DFT results

hexagonal Ti4AlGeN2 in P-6m2, #187 / r²SCAN / net magnetic moment μ: 0.00 Bohr magnetons per atom
orthorhombic K2HI2O6Cl in Pca21, #29 / r²SCAN / net magnetic moment μ: 0.00 Bohr magnetons per atom
orthorhombic LiInSe in Aem2, #39 / r²SCAN / net magnetic moment μ: 0.00 Bohr magnetons per atom
trigonal Co2CrO6 in P-31m, #162 / r²SCAN / net magnetic moment μ: 0.00 Bohr magnetons per atom
Sr(OH)Cl in P63mc / r²SCAN / net magnetic moment μ: 0.00 Bohr magnetons per atom
trigonal SrMg2As2 in P-3m1, #164 / HSE / net magnetic moment μ: 0.00 Bohr magnetons per atom
tetragonal In7N in P-4m2, #115 / r2SCAN+rVV10 / net magnetic moment μ: 0.00 Bohr magnetons per atom
cubic Ba2YAuO6 in Fm-3m, #225 / r²SCAN / net magnetic moment μ: 0.00 Bohr magnetons per atom
monoclinic Pb2Ge10Te11I2 in Cm, #8 / r2SCAN+rVV10 / net magnetic moment μ: 0.00 Bohr magnetons per atom
Pt3TlAs in P4mm / r²SCAN / net magnetic moment μ: 0.00 Bohr magnetons per atom
LaCuBi2 in I4/mmm / r2SCAN+rVV10 / net magnetic moment μ: 0.00 Bohr magnetons per atom
hexagonal Li7MgB7 in P-6m2, #187 / r²SCAN / net magnetic moment μ: 0.00 Bohr magnetons per atom
trigonal Cu2SnS2 in P-3m1, #164 / r²SCAN / net magnetic moment μ: 0.00 Bohr magnetons per atom
CrB-type CaSi / r²SCAN / net magnetic moment μ: 0.00 Bohr magnetons per atom
trigonal CaHf2N3 in P-3m1, #164 / r2SCAN+rVV10 / net magnetic moment μ: 0.00 Bohr magnetons per atom
orthorhombic RbK2Te3 in Cmcm, #63 / r2SCAN+rVV10 / net magnetic moment μ: 0.00 Bohr magnetons per atom